We ran DFT (PBEsol) on the Cl-for-Si substitution at the NiSi2(111)/3C-SiC(111) coincidence-lattice interface with Si/Si terminations (one solute atom per 1.13 nm², matched at 9:13 surface cells, rotated by 13.9°, SiC strained by 2.9% and 2.9%) (remark: the same calculation in r2SCAN missed its lab check; an idealized interface, with no sites tried inside the SiC; the conductor would break within itself first; includes a transfer of charge that parted faces wouldn't have) and found that its solute-induced change in the work of separation per solute atom in the Rice-Wang model, solute on the SiC side after fracture (negative = embrittling) is -3.26 eV. We ran r2SCAN+rVV10 on wurtzite-structure BeO with 4.17% of its cation sites occupied by Zn (stress-free, one quasi-random Be46Zn2O48 cell, uniform polarization reversal through the layered hexagonal structure) and found that its P_s along c (ΔP/2) is 122.3 μC/cm2, its mean anion displacement between the two polarization states, relative to the cations is 1.079 Å and its path-averaged effective charge of an anion is -1.98 e. When 4-atom palladium cluster on an unsupported MoS2 monolayer with one out of 16 upper-layer S atoms missing (lowest heaped or upright form) is calculated with r2SCAN+rVV10, the shortest intracluster Pd–Pd distance is 2.57 Å, the d_min to surface S is 2.34 Å, the net Bader charge of the cluster is 0.16 e, the net spin magnetisation of the cluster by Hirshfeld partitioning is 1.6 μ_B and the cluster–support adhesion energy, E_adh (gas-phase cluster fixed in the adsorbed geometry as reference, positive for binding) is 5.31 eV. We ran r2SCAN meta-GGA on decohesion between adjacent (111) planes in zinc(II) selenide [F-43m] (cut between atomic planes 2.45 Å apart, with Zn outermost on one side and Se on the other) and found that its rigid decohesion energy at an opening of 1.4 Å is 1.574 J/m^2, its rigid decohesion energy at an opening of 1.9 Å is 1.963 J/m^2, its rigid decohesion energy at an opening of 2.6 Å is 2.250 J/m^2 and its rigid decohesion energy at an opening of 3.6 Å is 2.433 J/m^2. We ran r2SCAN meta-GGA on diffusion of Co along the (20-21)[1-210] symmetric tilt GB in hcp Ru (remark: this method missed its lab check) and found that its segregation energy referenced to the solute's lowest-energy site in bulk Ru (negative values favor segregation) is -0.33 eV. We ran HSE06 on r2SCAN+rVV10 geometries on wurtzite-structure ZnO with 25% of its cation sites occupied by Cd ((0001) film at -2% biaxial strain, one quasi-random Zn36Cd12O48 cell, uniform polarization reversal through the layered hexagonal structure) and found that its theoretical electronic band gap (at the transition state) is 1.7 eV. We ran PBEsol on rescaled r2SCAN geometries on the point defect Br_i in iridium monosilicide [Pnma] (Br takes a site of Si and pushes that atom out, under 1 bar each of HBr and H2, if no compound forms) (remark: not checked against measurements; the lowest interstitial has a host atom off its site, which may take a high barrier to reach; the small cell strains the interstitial, raising its energy) and found that its log₁₀ solubility of Br (Br/host atomic ratio) at 100 °C is -87.8, its log₁₀ solubility of Br (Br/host atomic ratio) at 400 °C is -50.9 and its log₁₀ solubility of Br (Br/host atomic ratio) at 800 °C is -33.7. We ran rev-vdW-DF2 on subsurface interstitial N under the Si-terminated TaSi2(10-12) surface (the most weakly bound atom of an adsorbed layer of 4.9 N atoms/nm² (5 per cell), with the others left on the surface, most stable site up to 2.15 Å deep) and found that its height h of N above the top atoms of the bare surface is -0.79 Å, its N–Si nearest-neighbour distance is 1.82 Å, its N–Ta nearest-neighbour distance is 2.01 Å, its distance between N and its nearest N neighbour in the adsorbed layer is 2.70 Å and its N Bader charge is -1.90 e. We ran r2SCAN meta-GGA on an In atom (bonded to 5 O; 3.47 Å from the defect) at interstitial H (charge +1; as a hydroxyl; nearest metals Zn at 2.3 Å, Ga at 2.5 Å, Ga at 2.6 Å, Zn at 2.7 Å and Ga at 3.1 Å) in a-In–Ga–Zn–O with cation ratio In:Ga:Zn = 1:3:6 (remark: such values missed their lab check, which had only other elements; a learned potential made the glass) and found that its ¹¹⁵In C_Q is 251 MHz and its η (EFG) is 0.27. We ran HSE06 hybrid DFT on Se on Si's site next to Sn on Si's site in diamond cubic Si [Fd-3m] (charge +1, spin 1/2, about C3v symmetry, nucleus: Si with 4 Si at 2.35 to 2.36 Å, 8.15 Å from the atom with the most spin, mean of 3 alike) (remark: probably depends on the cell's size; the isotropic part lacks core polarization) and found that its smallest-magnitude principal value of the ²⁹Si hyperfine tensor is -8.95 MHz, its ²⁹Si principal hyperfine coupling constant (intermediate in magnitude) is -8.98 MHz and its ²⁹Si HF tensor principal value A_ii (largest in magnitude) is -9.57 MHz. We ran HSE06 on r2SCAN geometries on a Zn atom (with a share of the trapped electrons; neighbours O at 1.95 and 1.96 Å; nearest metal In at 2.72 Å; 1.53 Å from the defect) at an O vacancy with one H 3.5 Å away (charge -1; as H on metal; the missing O was bonded to 1 In and 3 Zn; the metals nearest to the vacant site are Zn at 1.5 Å, Zn at 2.0 Å, Zn at 2.1 Å, In at 2.1 Å and In at 3.5 Å) in a-InZnO (In:Zn = 1:3) (remark: such values missed their lab check; a learned potential made the glass; it may ionize in a larger cell; metals trap two of the electrons, and in HSE06 such forms are almost never as stable as charge +1) and found that its ⁶⁷Zn C_Q is 42.3 MHz and its η (EFG) is 0.26. We ran HSE06 on r2SCAN+rVV10 geometries on N-doped monoclinic Hf0.5Zr0.5O2 (P21/c) with N on 3.12% of anion sites and charge-compensating vacancies on 1.56% of O sites (clamped to the polar phase's (001) plane at 0% biaxial strain, in its own lowest orientation, one quasi-random Hf16Zr16O61N2 cell) (remark: not checked against measurements) and found that its highest occupied state relative to that of the polar Pca2_1 film (anion alignment) is -0.08 eV and its conduction-band offset relative to the polar Pca21 film (anion-aligned) is 0.22 eV. When Si_C-O_i in 4H-silicon carbide (4H polytype, charge -1, spin 1/2, on the hexagonal site of C, about Cs symmetry, nucleus: C with 4 Si at 1.86 to 1.91 Å, 4.25 Å from the atom with the most spin) is calculated with PBEsol on HSE06 geometries (remark: this charge is never the stable one), the carbon-13 contact hyperfine coupling is 19.5 MHz, the dipolar ¹³C hyperfine coupling constant T (A∥ = a_iso + 2T) is 1.75 MHz and the local spin population from Voronoi analysis is 0.019 electrons. We ran binary-encounter-Bethe (BEB) theory on Hartree-Fock orbitals with an ωB97M-V threshold on gaseous SbO2 (name: antimony dioxide) (remark: not checked against measurements) and found that its electron-impact ionization rate constant (Maxwellian EEDF, T_e = 2 eV) is 2e-16 m³/s, its electron-impact ionization rate constant (Maxwellian EEDF, T_e = 3 eV) is 1.6e-15 m³/s, its electron-impact ionization rate constant (Maxwellian EEDF, T_e = 5 eV) is 1e-14 m³/s and its electron-impact ionization rate constant (Maxwellian EEDF, T_e = 10 eV) is 5.1e-14 m³/s. We ran HISS on the point defect V_S in zinc blende ZnS (net spin 0 μB at charge +2 and 1 μB at charge +1) (remark: one charge is never the lowest (negative U); such values missed their lab check) and found that its E_em for electron capture at q = +2 (vertical, if radiative) is 0.57 eV, its vertical electron photoionization energy of the defect in charge state +1 is 2.58 eV, its vertical emission energy for radiative capture of a hole by the defect in charge state +1 is 1.34 eV and its optical ionization energy (vertical) for hole detrapping from charge +2 is 3.35 eV. We ran r2SCAN molecular dynamics on one impact of a neutral 50 eV Ar atom on Cl/Si0.5Ge0.5(100)-(2×1) at a coverage of 1 Cl per dimer atom (incident at 75° from the normal, on a line that passes 1.96 Å from Cl 2.0 Å above the top and 1.78 Å from Cl 1.9 Å above the top, slab at 0 K, depths below the host's highest atom, negative above it) (remark: one trajectory, not a mean) and found that its depth coordinate of the projectile at time 0.8 fs is -5.48 Å, its depth coordinate of the projectile at time 5 fs is -5.31 Å, its depth coordinate of the projectile at time 9.2 fs is -5.14 Å, its depth coordinate of the projectile at time 13.4 fs is -4.97 Å, its depth coordinate of the projectile at time 17.6 fs is -4.81 Å and its depth coordinate of the projectile at time 21.7 fs is -4.64 Å. We ran r2SCAN meta-GGA on a Ga atom (bonded to 5 O at 1.83 to 2.29 Å) in a-In–Ga–Zn–O with cation ratio In:Ga:Zn = 1:1:2 (defect-free, quenched sample 8) (remark: such values missed their lab check; a learned potential made the glass) and found that its ⁷¹Ga C_Q is 17.2 MHz and its η (EFG) is 0.66. We ran r2SCAN ΔSCF on r2SCAN+rVV10 geometries on a surface Ru atom (bonded to H, 6 Al and 4 Ru, and to C of the adsorbate; 0.1 Å above the adsorbate-free surface's top heavy atom) beside intact adsorbed CoCp2 on bare RuAl(110) (coverage 1.00 per nm²) (remark: its lab check passed, but had no case like this; partly dissociated, with a bond stretched by over 18%; may be in another magnetic state; its calibration, in a metal, may not carry over; at best metastable, as a reacted form is lower) and found that its Ru 3d5/2 core-level binding energy relative to E_F (calibrated against one experimental peak) is 278.88 eV. When an O vacancy near the interface of SiO2 on the polar faces of 4H-SiC (model 3) (0.6 Å into the amorphous SiO2 from interface 1, the Si face, (0001), of 4H-SiC against SiO2, total charge 0, reaction: Si-Si + H2 → Si-H + H-Si) is calculated with r2SCAN+rVV10 (remark: one path at one site in one model; not checked against measurements), the initial-state energy relative to the isolated neutral site and gas-phase H2 is -0.13 eV, the saddle-point energy relative to the neutral site and H2 at infinite separation is 2.49 eV and the final-state energy relative to the isolated neutral site and gas-phase H2 is 1.22 eV. When a shorted capacitor of polar (Pca21) Hf0.5Zr0.5O2 (001) between Mo(110) electrodes (8 cation planes thick, ordered alloy, bcc Mo strained to fit the film, abrupt single-domain model, polarization counted from cubic fluorite, polarized from bottom to top, with one added O atom between cation planes 1 and 2 from the bottom, one per 79 Å², neutral cell, planes counted from the interface that the polarization points away from) is calculated with r2SCAN+rVV10 (remark: not checked against measurements; the defect may be spread over several sites), the defect-induced band-edge shift in cation plane 1 (referenced to E_F) is 0.22 eV, the defect-induced band-edge shift in cation plane 2 (referenced to E_F) is 0.33 eV, the defect-induced band-edge shift in cation plane 3 (referenced to E_F) is 0.38 eV, the defect-induced band-edge shift in cation plane 4 (referenced to E_F) is 0.42 eV, the defect-induced band-edge shift in cation plane 5 (referenced to E_F) is 0.33 eV and the defect-induced band-edge shift in cation plane 6 (referenced to E_F) is 0.23 eV. We ran transition-state theory with Eckart tunneling on PW6B95-D3(BJ)//ωB97X-D3(BJ) on SiClF2CH3 + HF → SiClF3 + CH4 (gas-phase protonolysis) (remark: the same calculation in ωB97M-V missed its lab check on rates) and found that its log10 k at 100 °C (high-pressure limit, k in cm³ molecule⁻¹ s⁻¹) is -34.3, its log10 k at 200 °C (high-pressure limit, k in cm³ molecule⁻¹ s⁻¹) is -30.0, its log10 k at 300 °C (high-pressure limit, k in cm³ molecule⁻¹ s⁻¹) is -27.1 and its log10 k at 400 °C (high-pressure limit, k in cm³ molecule⁻¹ s⁻¹) is -25.0. When a Ga atom (bonded to 5 O; 2.64 Å from the defect) at an O vacancy (charge 0; the missing O was bonded to 2 In and 2 Ga; nearest metals Ga at 1.3 Å, In at 1.9 Å, In at 2.2 Å, Ga at 2.6 Å and Ga at 3.6 Å) in amorphous In-Ga oxide (In:Ga = 1:1) is calculated with LAK on r2SCAN geometries (remark: such values missed their lab check; a learned potential made the glass), the ⁷¹Ga C_Q is 22.8 MHz. We ran HSE06 hybrid DFT on a Si atom (bonded to 4 N at 1.73 to 1.80 Å; 1.8 Å from the defect's centre; 1.2 Å into the amorphous Si3N4 from the interface at the N face (000-1) of Al0.25Ga0.75N) at an N dangling bond (backed by two Ga and one Al) (charge +1; 0.6 Å into the Al0.25Ga0.75N from the interface at the N face (000-1) of Al0.25Ga0.75N) in a stack of Al0.25Ga0.75N capped with Si3N4 on its polar surfaces (remark: one small model of the interface; the defect has rebonded away from its first site) and found that its ground-state Si partial charge from intrinsic atomic orbitals is 1.47 e. When the gas-phase oxygen transfer Ir(Me-amd)(CO)2 + N2O → IrO(Me-amd)(CO)2 + N2 (Me-amd: N,N'-dimethylacetamidinate) is calculated with PW6B95-D3(BJ)//ωB97X-D3(BJ) (remark: the same calculation in ωB97M-V missed its lab check on activation energies; spin-contaminated; a far lower saddle may exist), the activation enthalpy at 298 K relative to the separated reactants on the singlet surface is 166.8 kJ mol⁻¹.